Calculated properties

According to MACE-MPA-0 (machine-learned potential), AlPt₂Sc₃ [Immm, no. 71] (-3% biaxial strain in the (001) plane, other dimensions held) has a wavenumber of the lowest-lying optical phonon at the Brillouin zone centre (negative if imaginary) of 58.69 cm-1.
According to DFT (PBEsol), ZnCuRu₂ [P4mm, no. 99] has a density of 10.67 g cm⁻³, a mean NN distance of 2.528 Å, a lattice parameter a of 2.741 Å, a unit-cell parameter c of 6.858 Å and an average distance from the Ru site to its 12 nearest neighbors of 2.646 Å.
According to r2SCAN meta-GGA, CoSrO₆Br [P312, no. 149] (-0.5% uniaxial strain along [0001]) (remark: without LO-TO splitting) has a highest Γ-point phonon frequency of 714 cm-1.
According to HSE06 hybrid DFT, AlMo [Pmma, no. 51] (on the lattice of MoPt) has a calculated band gap E_g of 0.0 eV.
According to HISS, Nb₂BSb [P6₃/mmc, no. 194] has a DOS within ~0.2 eV of E_F of 0.246 states/eV per atom.
According to LAK, Cu₂Ta₂Si₂AsP [P4mm, no. 99] has a volume per atom of 15 Å³ per atom.
According to HSE06 hybrid DFT, cubic diamond (C) (-1.5% uniaxial strain along [110], other dimensions held) has a calculated band gap E_g of 5.3 eV. Experimentally, C (diamond, Fd-3m) has a band gap of 5.45 eV (undoped).
At the r2SCAN meta-GGA level, WMoRuNi [Pmm2] shows a heat of formation of 0.1 eV atom⁻¹.
According to DFT (PBEsol), K5AuCl4 [C2/m] has a low-frequency dielectric constant of 6.
At the DFT (PBEsol) level, Bi₃Mg₄Rb [P4/mmm, no. 123] (remark: without LO-TO splitting) shows a highest Γ-point phonon frequency of 256 cm-1.
At the r²SCAN+SOC level, MoTa₃Si₂ [Fmm2, no. 42] shows a heat of formation of -0.5 eV atom⁻¹.
At the HSE06 hybrid DFT level, CsBr [P6₃/mmc, no. 194] shows a wavenumber of the lowest-lying optical phonon at the Brillouin zone centre (negative if imaginary) of 36.40 cm-1.
At the LDA (VWN) level, MgAgAl [Cmcm] shows a DOS within ~0.2 eV of E_F of 0.295 states/eV per atom.
According to HSE06 hybrid DFT, YNaO₂ [I4₁/amd, no. 141] has a calculated E_g (direct) of 5.989 eV.
According to AM05, AuNiTe2 [R-3m] has a volume per atom of 20 Å³ per atom.
At the CHGNet 0.3.0 (machine-learned potential) level, CoBa₂O₃ [Immm, no. 71] shows a volume per atom of 18 Å³ per atom.